First-principles data

When a substitutional Ca impurity at the Ba site in tetragonal BaYIn2 in P4/mmm, no. 123 (1/8 substitution) is calculated with PET-OMat-S (machine-learned potential), the substitutional energy is 0.14 eV.
When the (11-20) facet of trigonal AgCu3Al2 in P3m1, no. 156 (film thickness 5.5 Å) is calculated with r²SCAN, the average nearest-neighbor distance ⟨d_NN⟩ is 2.451 Å.
When a (001) film of CsAgCl2 (ca. 11 Å thick) is calculated with GGA-PBEsol, the lattice parameter a is 4.363 Å, the cell length b is 18.88 Å, the average nearest-neighbor distance ⟨d_NN⟩ is 2.739 Å and the separation of the outermost nuclei along the surface normal is 8.660 Å.
We ran GGA-PBEsol on orthorhombic La4NP2Sb in Cmcm, no. 63 and found that its enthalpy of formation is -1.40 eV/atom.
When PdCoO2 delafossite is calculated with r²SCAN (remark: doubtful: the average over energy may be far from the value at the Fermi level itself, and can even change the other way), the average DOS within approximately ±0.4 eV of the Fermi level is 0.196 states/eV per atom.
We ran PBEsol+DMFT on orthorhombic Ti5MnPt6 in Immm, no. 71 and found that its long-time d-shell moment in the paramagnet (maximum over sites) is 3.453 Bohr magnetons and its largest instantaneous d-shell magnetic moment is 3.638 Bohr magnetons.
When a substitutional Sb impurity at the Pb site (next to 3 S and 3 Se) in monoclinic Pb5S2Se2Te in Cm, no. 8 (1/15 substitution) is calculated with optPBE-vdW (remark: doubtful: it includes the strain energy of another functional's geometry), the substitutional energy is 1.49 eV.
When a neutral Sn self-interstitial in monoclinic TiSn2TaSe8 in C2/m, no. 12 (supercell of 24 atoms) is calculated with r2SCAN+D3(BJ), the average DOS within approximately ±0.4 eV of the Fermi level is 0.347 states/eV per atom.